Simulation summary

Formula; Case; Theory; Remark; Result
Cu_6 on bare Si(100)-p(2×2) featuring buckled surface dimers, no passivation; lowest in energy among the heaped or upright isomers; r²SCAN+rVV10; an atom lies within the surface; "minimum Cu–Cu distance within the cluster 2.44 Å; minimum distance to surface Si atoms 2.31 Å; sum of the Bader charges of the cluster atoms -0.35 e; net spin magnetization of the cluster by Hirshfeld partitioning 0.0 μB; adhesion energy relative to the free cluster frozen in its supported geometry (positive = bound) 12.99 eV"
Cu3 cluster adsorbed on clean TaC(100); lowest-energy flat-lying configuration; r²SCAN+rVV10; -; "minimum Cu–Cu distance within the cluster 2.36 Å; minimum distance to surface C atoms 1.91 Å; sum of the Bader charges of the cluster atoms -0.12 e; net spin magnetization of the cluster by Hirshfeld partitioning 0.0 μB; adhesion energy relative to the free cluster frozen in its supported geometry (positive = bound) 6.16 eV"